Computed values

r2SCAN meta-GGA predicts that the AlNi$_{2}$O$_{4}$(110) surface [Fd$\bar{3}$m] (terminated by half a plane of NiO$_{2}$ over NiAlO$_{2}$) has a Δz of surface O (positive away from the slab center) of -0.16 Å and a Δz of surface Ni (positive away from the slab center) of -0.17 Å.

HSE06 hybrid DFT gives Al on Hf's site next to N on O's site in monoclinic HfO2 [P21/c] a complex binding energy (positive means attraction) for E$_{F}$ at midgap of -0.32 eV, a complex binding energy (positive means attraction) for E$_{F}$ at the CBM of -0.32 eV and a complex binding energy (positive means attraction) for neutral pair from neutral constituents of 1.94 eV.

r2SCAN meta-GGA predicts that the CrZrSi(100) surface [Pnma] (terminated by Zr over Cr) has a surface energy σ of 2.46 J/m^2.

r2SCAN meta-GGA predicts that the (100) surface of Sr2C3 [Fdd2] (ending in SrC over C) has a surface energy σ of 1.08 J/m^2.

HSE06 hybrid DFT predicts that the ordered Ga$_{0.75}$Al$_{0.25}$N(110) surface [P$\bar{4}$3m] (terminated by Ga$_{2}$N$_{2}$ over GaAlN$_{2}$, from the bulk band edges) has an ionization potential (IP) of 6.71 eV.

r2SCAN meta-GGA gives the (01-12) surface of GdNi3 [R-3m] (ending in 3 Ni over Gd) a site-projected magnetic moment of the outermost Ni atoms of 0.48 Bohr magnetons and a site-projected magnetic moment of the outermost Gd atoms of 7.21 Bohr magnetons.

HSE06 hybrid DFT predicts that PaBiS$_{4}$ [P2/m] has a theoretical single-layer band gap of 2.51 eV.

HSE06 hybrid DFT predicts that Mg on Cu's site in AgCuGa2O4 [P-6m2] has a (+/0) level relative to the valence band maximum of 1.58 eV and a (+/0) level's depth below the conduction band minimum of 0.06 eV.

r2SCAN meta-GGA gives the InCa$_{2}$LiGe$_{2}$(001) surface [Pnma] (terminated by LiCaGe over In) a surface energy σ of 0.81 J/m^2.

HSE06 hybrid DFT gives a vacancy of Ga next to a vacancy of P in zinc-blende GaP [F-43m] (remark: v_Ga can rearrange into a lower defect; v_P can rearrange into a lower defect) a complex binding energy (positive means attraction) for $\mathrm{V_{Ga}}^{0}$ + $\mathrm{V_{P}}^{2+}$ ⇌ ($\mathrm{V_{Ga}}$–$\mathrm{V_{P}}$)$^{2+}$ of 2.20 eV, a complex binding energy (positive means attraction) for $\mathrm{V_{Ga}}^{0}$ + $\mathrm{V_{P}}^{+}$ ⇌ ($\mathrm{V_{Ga}}$–$\mathrm{V_{P}}$)$^{+}$ of 2.22 eV, a complex binding energy (positive means attraction) for $\mathrm{V_{Ga}}^{-}$ + $\mathrm{V_{P}}^{+}$ ⇌ ($\mathrm{V_{Ga}}$–$\mathrm{V_{P}}$)$^{0}$ of 2.46 eV, a complex binding energy (positive means attraction) for $\mathrm{V_{Ga}}^{3-}$ + $\mathrm{V_{P}}^{+}$ ⇌ ($\mathrm{V_{Ga}}$–$\mathrm{V_{P}}$)$^{2-}$ of 2.34 eV and a complex binding energy (positive means attraction) for $\mathrm{V_{Ga}}^{2-}$ + $\mathrm{V_{P}}^{-}$ ⇌ ($\mathrm{V_{Ga}}$–$\mathrm{V_{P}}$)$^{3-}$ of 1.53 eV.

r2SCAN meta-GGA gives the (110) surface of Heusler Cu2HfAl [Fm-3m] (ending in Cu2HfAl over Cu2HfAl) a direction-averaged surface stress (tensile positive) of 2.5 N/m.

r2SCAN meta-GGA gives the (011) surface of SrRh5As2 [Immm] (ending in Sr over Rh) a WF of 2.60 eV.

r2SCAN+rVV10 gives a randomly substituted solid solution of Ge$_{0.875}$Cu$_{0.125}$Se [Pnma] (remark: The cell didn't keep the structure that is given, since its atoms moved up to 0.9 Å from their sites, so its values are those of a distorted form) a mean bond length d$_{av}$(Ge–Se) of 2.55 Å and a mean bond length d$_{av}$(Cu–Se) of 2.35 Å.

r2SCAN+rVV10 predicts that a self-localized hole in ZrOTe [P4/nmm] (remark: no self-trapped carrier was found) has a polaron self-trapping energy of 0.00 eV.

r2SCAN with HSE06 band edges predicts that Mg on Cu's site in Cu2BeSiSe4 [I-42m] (in the growth that favours it most) has a formation energy (E$_{F}$ = E$_{g}$/2) of 1.21 eV.

HSE06 hybrid DFT gives the In$_{2}$BaTe$_{2}$S$_{2}$(001) surface [Cccm] (terminated by half a plane of Ba over Te, from the bulk band edges) an ionization potential (IP) of 4.81 eV.

HSE06 hybrid DFT gives the $\mathrm{Be_{Ga}}$–$\mathrm{H_{i}}$ pair in GaAs a complex binding energy (positive means attraction) for $\mathrm{Be_{Ga}}^{-}$ + $\mathrm{H_{i}}^{+}$ ⇌ ($\mathrm{Be_{Ga}}$–$\mathrm{H_{i}}$)$^{0}$ of 0.69 eV.

r2SCAN+rVV10 with HSE06 band edges predicts that Te on Hg's site in MgHgTe2 [I-42d] (remark: further charges may be stable) has a (2+/+) level relative to the valence band maximum of 0.29 eV, a (2+/+) level's depth below the conduction band minimum of 1.34 eV, a (+/0) level relative to the valence band maximum of 0.53 eV, a (+/0) level's depth below the conduction band minimum of 1.10 eV, a (0/2−) level relative to the valence band maximum of 1.24 eV and a (0/2−) level's depth below the conduction band minimum of 0.40 eV.

r2SCAN+rVV10 with HSE06 band edges predicts that a $\mathrm{Br_{Cl}}$ center in ordered MgBr$_{0.5}$Cl$_{1.5}$ [R$\bar{3}$m] (in the growth regime where the defect forms most readily) has a formation energy (E$_{F}$ = E$_{g}$/2) of 0.00 eV.

HSE06 hybrid DFT predicts that O on P's site next to Si on In's site in zinc-blende InP [F-43m] has a metastable (2+/+) level relative to the valence band maximum of 1.03 eV, a metastable (2+/+) level's depth below the conduction band minimum of 0.33 eV, a metastable (+/0) level relative to the valence band maximum of 0.56 eV and a metastable (+/0) level's depth below the conduction band minimum of 0.79 eV.

r2SCAN meta-GGA gives a neutral $\mathrm{V_{Ag}}$ center in AgErBaS$_{3}$ [C2/m] (silver-rich environment) a defect formation energy (no ionic relaxation) of 0.84 eV.

r2SCAN with HSE06 band edges predicts that a $\mathrm{V_{O}}$ center in YLa$_{3}$O$_{6}$ [R$\bar{3}$] (Wyck. 18f, x/a = 0.03, y/b = 0.21, z/c = 0.41) (remark: further charges may be stable) has an unpaired electron number in the q = +2 state of 0.00, an unpaired electron number in the q = +1 state of 1 and an unpaired electron number in the q = 0 state of 0.00.

r2SCAN+rVV10 with HSE06 band edges predicts that Sn vacancy in 4H-SnS2 [P63mc] has an unpaired electron number in the q = +4 state of 0.00, an unpaired electron number in the q = +2 state of 0.00, an unpaired electron number in the q = +1 state of 1, an unpaired electron number in the q = 0 state of 0.00 and an unpaired electron number in the q = -2 state of 0.00.

HSE06 hybrid DFT gives a randomly substituted solid solution of Ba$_{0.369}$Ca$_{0.631}$O [Fm$\bar{3}$m] a theoretical band gap of 4.13 eV.